Computed values

At the B3LYP-D4/C-PCM level, the second transition state in the aqueous cleavage of the Si-O bond of SiH(OH)2-OSiH3 (a cluster model of hydrogen silsesquioxane) by acid hydrolysis with H3O⁺ (3 further explicit waters, etchant at 1 mol/L, associative path; at this point: Si-O breaks and H transfer) shows a length of the Si–O bond to the leaving group of 1.982 Å and an imag. freq. (abs. value) of 516 cm-1. According to PBEsol ΔSCF on r2SCAN+rVV10 geometries, a surface Ru atom (bonded to H and 9 Ru; level with the adsorbate-free surface's top heavy atom; one of 2 alike) beside reacted SiH(NMe2)3 (split into C6H18N3Si (on Ru) and H (on Ru)) on bare Ru(0001) slab (adsorbed at an areal density of 0.99/nm²) (remark: its lab check passed, but had no case like this; other products may be lower) has an E_B(Ru 3d5/2) (E_F = 0, calibrated to one experimental line) of 279.64 eV and a Ru 3d5/2 relative binding energy (substrate line set to zero) of -0.36 eV. According to r²SCAN, a Ga atom (bonded to 4 O; 3.35 Å from the defect) at an O vacancy (charge 0; the missing O was bonded to 2 In and 1 Ga; nearest metals Ga at 1.4 Å, In at 1.7 Å, In at 2.3 Å, Ga at 3.3 Å and Zn at 3.8 Å) in reduced-density amorphous InGaZnO₄ (ρ = 4.75 g cm⁻³) (remark: such values missed their lab check; a learned potential made the glass) has a ⁷¹Ga quadrupolar coupling constant C_Q of 12.9 MHz and an asymmetry parameter η of the electric field gradient tensor of 0.64. According to PBEsol + non-self-consistent spin-orbit coupling on rescaled r2SCAN geometries, a free-standing [110] nanowire (d = 1.04 nm) of cubic W (wolfram) in No. 229 (24 atoms/cell, 300 K, I ∥ wire axis) (remark: not checked against measurements; run without spin, though it may be magnetic) has a G_ball of 3.85 G₀, a specific ballistic conductance G_b/A of 0.353 ×10¹⁵ S/m², a ballistic conductance per area normalized to the bulk value of 0.428 and a conductivity relative to bulk at the same constant relaxation time of 0.0986. At the optB88-vdW//r2SCAN+rVV10 level, the reaction [O]* + Ru(tmm)(CO)3 → [O]Ru(tmm)(CO)2* + CO (Ru(tmm)(CO)3 = tricarbonyl(trimethylenemethane)ruthenium) at a full inhibitor layer of acetic acid (bound by AcOH → C2H3O* + O* + ½ H2; 3.9 per nm²) on Mo(110) (clean surface) (1.54 nm² periodic slab model) (remark: not checked against measurements) shows an adsorbed-product state energy with respect to the isolated reactants of 0.05 eV. At the RPBE//r2SCAN+rVV10 level, the reaction SiCl2* → SiCl* + Cl* (decomposition of an adsorbed fragment; the group's Cl moves to a surface Ge atom that is bonded to its site) bridging neighbouring atoms of two dimers in one row (Si and Si) on otherwise adsorbate-free Si₀.₅Ge₀.₅(001) 2×1 surface, epitaxially strained to Si (−2.0%) (2.36 nm² simulation cell) (remark: r2SCAN+rVV10 missed its lab check on barriers; one random arrangement of the alloy; the reference surface relaxed to a lower form) shows an energy barrier of 0.65 eV and an energy barrier of the reverse step of 0.32 eV. According to PBEsol ΔSCF on r2SCAN+rVV10 geometries, a surface O atom (bonded to H and Si, and to Al of the adsorbate; 0.3 Å below the adsorbate-free surface's top heavy atom) beside intact adsorbed AlH3(NEtMe2) on (101)-oriented α-cristobalite SiO₂ with a single-silanol surface concentration of 4.9 × 10¹⁴ cm⁻² (adsorbed at an areal density of 0.61/nm²) (remark: its lab check passed, but had no case like this) has an O 1s binding energy (referenced to the vacuum level of the adsorbate-free surface, calibrated to one measured line) of 538.82 eV and an O 1s relative binding energy (substrate line set to zero) of 0.88 eV. According to GGA-PBEsol, the band of the Ge-H stretch of GeH bonded to three Si (one mode per cell) at the reacting site after the step AsH3(g) → AsH2* + H* (at the two atoms of one dimer (bare Si and bare Ge)) on clean Si(001)-(2×1) surface (slab model with a cell area of 2.4 nm²) (remark: not checked against measurements; the product may have lower forms; rough, from few k-points) has an IR intensity per cell summed over both in-plane directions of 38 km/mol. At the ωB97M-V/SMD//B3LYP-D4 level, Si cluster model SiH(SiH₃)₂-H undergoing Si-H oxidation by Cl₂ in water (microsolvated by 3 additional waters, 1 mol/L etchant, concerted oxidation) (remark: this method missed its lab check) shows a Gibbs energy of activation at 25 °C taken as the largest increase from the reactants or any preceding minimum of 52.8 kJ/mol, a log10 of the per-bond transition state theory rate in s⁻¹ at 25 °C in 1 M etchant of 3.5 and an Eyring log(k_2/M⁻¹ s⁻¹) per bond at 25 °C and infinite dilution of 3.5. At the r²SCAN level, silver interstitial migration in corundum (aluminium oxide) (path: the lowest for long-range travel within one plane, charge +1) (remark: a rival form or path lies close; not checked against measurements) shows an activation volume for migration (positive when the barrier increases with pressure) of -0.1 Å^3, a dE_m/dε for in-plane biaxial strain, (001) plane (ε > 0 in tension) of -36 meV/%, a lower limit over orientations of the slope of hopping barrier versus tensile strain, uniaxial loading along [100] of -101 meV/% and a (∂E_m/∂ε)_max over orientations, uniaxial stress along [100], tension positive of 78 meV/%. At the harmonic transition-state theory on optB88-vdW//rev-vdW-DF2 level, decomposition of adsorbed COOH to adsorbed CO and adsorbed OH on the Co(0001) surface (remark: the same calculation in rev-vdW-DF2 missed its lab check on barriers; the saddle is mainly another motion than the bond's breaking) shows a log10 of the forward rate constant in s⁻¹ at 200 °C of 9.9, a log10 of the forward rate constant in s⁻¹ at 300 °C of 10.5, a log10 of the forward rate constant in s⁻¹ at 400 °C of 10.9 and a common logarithm of the rate constant of the back reaction in s⁻¹ per site, at 300 °C and unit coverages of 0.1. According to scalar-relativistic Hartree-Fock, the isolated neutral Sc–Os diatomic system (lowest-lying state found, central collision (b = 0), energy in the centre-of-mass frame) (remark: not checked against measurements; lacks spin-orbit coupling, which matters here) has a r_min at 3 eV of 1.837 Å, a r_min at 10 eV of 1.538 Å, a r_min at 30 eV of 1.310 Å and a r_min at 100 eV of 1.065 Å. At the rev-vdW-DF2 level, HI/RuAl(100) (Al-terminated) shows a ΔZPE_ads of 0.02 eV, a q_ads (Bader) of -0.15 e, a ΔWF on adsorption, 1.07 nm² per adsorbate of -0.02 eV and a highest harmonic wavenumber of the adsorbate of 1857 cm-1. According to HSE06 (partly with r2SCAN force constants) + T-matrix and Boltzmann transport, a vacancy on the O sublattice of monoclinic hafnium dioxide in No. 14 (three-coordinate oxygen site, charge state +2, defect density 1 × 10^20 cm^-3, at 300 K, within the RTA, without electron-phonon scattering) (remark: the same calculation in r2SCAN missed its lab check on dopants that give free carriers; the defect's scattering is probably a little low; the host's anharmonic force constants fit less well than usual; a lower structure may have been missed; this charge state may not be the stable one) has a phonon frequency f_50 at 50% of the accumulated κ_ph of 2.1 THz and a phonon MFP at 50% thermal conductivity accumulation of 38 nm. According to GGA-PBEsol, tetragonal Ga₄Ti₂Zr in No. 139 (structure optimized with r2SCAN) has an average carrier speed at the Fermi level of 3.83 ×10⁵ m/s. According to LC-ωPBE-D3(BJ)/SMD//B3LYP-D4, the aqueous cleavage of the Ga-O bond of [Ga(OH)3-OSi(OH)3]⁻ (a cluster model of a silicate of Ga) by water (hydrolysis in pure water, 3 additional explicit water molecules) (remark: this method missed its lab check; the change with temperature is unreliable; the metal has fewer neighbors than in many solids, so may react far more easily than its film; the metal may hold too few waters; ωB97M-V's barriers on metals are below measured ones; forms with a further bridge, which can be much lower, were left out) has a log10 of the per-bond transition state theory rate in s⁻¹ at 80 °C in pure H2O of 0.4 and a log10 of the per-bond transition state theory rate in s⁻¹ at 160 °C in pure H2O of 0.8. At the CCSD(T)//ωB97X-D3(BJ) level, the gas-phase dissociative ionization e⁻ + CF2ClI → CF2Cl + I⁺ + 2 e⁻ shows a 0 K thermochemical threshold energy of 12.31 eV.